compound; system; functional; Zn 4s share of the orbital emptied by vertical ionization [%]; N 2p share of the orbital emptied by vertical ionization [%]; N 2s share of the orbital emptied by vertical ionization [%]; share of the orbital emptied by vertical ionization that lies outside the free atoms' occupied shells [%]; root-mean-square radius of the orbital emptied by vertical ionization [Å]
gaseous Zn(NCO); name: (isocyanato)zinc; ωB97M-V//ωB97X-D3(BJ); 70; 9; 6; 11; 1.7